DFT results

## orthorhombic HgCu2GeS2Te2 (Fmm2, no. 42), (110) surface, slab thickness = 11.6 Å
r2SCAN results
CBM depth below vacuum: 4.49 eV